D022 NbAl3 (I4/mmm), Bi substituting for Al (site 1 of 2), 1 in 27 by HISS -> DOS near EF (about ±0.4 eV) 0.174 states/eV per atom